DFT results

LaZr3F15 in R3m, holes | HSE06+SOC (remark: The holes are so heavy that they may hop rather than move in bands, which the calculation assumes) | Seebeck coefficient at 300 K (doping 1e+18 per cm³) 757 μV/K | Seebeck coefficient at 300 K (doping 1e+19 per cm³) 559 μV/K | Seebeck coefficient at 300 K (doping 1e+20 per cm³) 360 μV/K | Seebeck coefficient at 300 K (doping 1e+21 per cm³) 158 μV/K
SnTaF7 in P21/m, holes | HSE06+SOC | Seebeck coefficient at 300 K (doping 1e+18 per cm³) 760 μV/K | Seebeck coefficient at 300 K (doping 1e+19 per cm³) 562 μV/K | Seebeck coefficient at 300 K (doping 1e+20 per cm³) 364 μV/K | Seebeck coefficient at 300 K (doping 1e+21 per cm³) 165 μV/K
LaI3 (lanthanum iodide) in Cmcm, mobile electrons | HSE06+SOC | Seebeck coefficient at 300 K (doping 1e+18 per cm³) -511 μV/K | Seebeck coefficient at 300 K (doping 1e+19 per cm³) -315 μV/K | Seebeck coefficient at 300 K (doping 1e+20 per cm³) -132 μV/K | Seebeck coefficient at 300 K (doping 1e+21 per cm³) -40 μV/K
YAgSe2 in P-42_1m, mobile electrons | HSE06+SOC | Seebeck coefficient at 300 K (doping 1e+18 per cm³) -375 μV/K | Seebeck coefficient at 300 K (doping 1e+19 per cm³) -188 μV/K | Seebeck coefficient at 300 K (doping 1e+20 per cm³) -64 μV/K | Seebeck coefficient at 300 K (doping 1e+21 per cm³) -48 μV/K
LiHgPO4 in P-42_1m, holes | HSE06+SOC | Seebeck coefficient at 300 K (doping 1e+18 per cm³) 704 μV/K | Seebeck coefficient at 300 K (doping 1e+19 per cm³) 506 μV/K | Seebeck coefficient at 300 K (doping 1e+20 per cm³) 310 μV/K | Seebeck coefficient at 300 K (doping 1e+21 per cm³) 128 μV/K
Mg2InVN4 in Pmn2_1, mobile electrons | HSE06+SOC | Seebeck coefficient at 300 K (doping 1e+18 per cm³) -701 μV/K | Seebeck coefficient at 300 K (doping 1e+19 per cm³) -503 μV/K | Seebeck coefficient at 300 K (doping 1e+20 per cm³) -307 μV/K | Seebeck coefficient at 300 K (doping 1e+21 per cm³) -126 μV/K
Ca5Te4S in Immm, mobile electrons | HSE06+SOC | Seebeck coefficient at 300 K (doping 1e+18 per cm³) -485 μV/K | Seebeck coefficient at 300 K (doping 1e+19 per cm³) -290 μV/K | Seebeck coefficient at 300 K (doping 1e+20 per cm³) -113 μV/K | Seebeck coefficient at 300 K (doping 1e+21 per cm³) -31 μV/K
Bi3AsS6 in Cmc21, holes | r2SCAN+SOC (remark: The undoped crystal's own electrons and holes change the coefficient by 10 μV/K or more up to 10¹⁸ per cm³ at 900 K, and the second set's often at heavier doping and lower temperature too. Those values hang on the gap, and on giving electrons and holes the same relaxation time. r2SCAN usually makes a gap too narrow. HSE06 gives these bands a gap of 1.38 eV) | Seebeck coefficient at 300 K (doping 1e+18 per cm³) 672 μV/K | Seebeck coefficient at 300 K (doping 1e+19 per cm³) 474 μV/K | Seebeck coefficient at 300 K (doping 1e+20 per cm³) 277 μV/K | Seebeck coefficient at 300 K (doping 1e+21 per cm³) 89 μV/K
C6H6CdINO3 in P-1, mobile electrons | r2SCAN+SOC (remark: The electrons are so heavy that they may hop rather than move in bands, which the calculation assumes) | Seebeck coefficient at 300 K (doping 1e+18 per cm³) -692 μV/K | Seebeck coefficient at 300 K (doping 1e+19 per cm³) -494 μV/K | Seebeck coefficient at 300 K (doping 1e+20 per cm³) -295 μV/K | Seebeck coefficient at 300 K (doping 1e+21 per cm³) -92 μV/K
Na6(SO4)2ClF in Fm-3m, mobile electrons | r2SCAN+SOC | Seebeck coefficient at 300 K (doping 1e+18 per cm³) -417 μV/K | Seebeck coefficient at 300 K (doping 1e+19 per cm³) -225 μV/K | Seebeck coefficient at 300 K (doping 1e+20 per cm³) -75 μV/K
Ag6CrSiO8 in I4_1/amd, holes | r2SCAN+SOC (remark: The undoped crystal's own electrons and holes change the coefficient by 10 μV/K or more up to 10²⁰ per cm³ at 300 K, up to 10²⁰ at 600 K and up to 10²¹ at 900 K, and the second set's often at heavier doping and lower temperature too. Those values, of which some even have their sign reversed, hang on the gap, and on giving electrons and holes the same relaxation time. r2SCAN can close a real gap. HSE06 gives these bands a gap of 0.68 eV) | Seebeck coefficient at 300 K (doping 1e+18 per cm³) -28 μV/K | Seebeck coefficient at 300 K (doping 1e+19 per cm³) -21 μV/K | Seebeck coefficient at 300 K (doping 1e+20 per cm³) 39 μV/K | Seebeck coefficient at 300 K (doping 1e+21 per cm³) 40 μV/K
KC3O5N4H in P-1, mobile electrons | HSE06+SOC (remark: The electrons are so heavy that they may hop rather than move in bands, which the calculation assumes) | Seebeck coefficient at 300 K (doping 1e+18 per cm³) -749 μV/K | Seebeck coefficient at 300 K (doping 1e+19 per cm³) -550 μV/K | Seebeck coefficient at 300 K (doping 1e+20 per cm³) -352 μV/K | Seebeck coefficient at 300 K (doping 1e+21 per cm³) -157 μV/K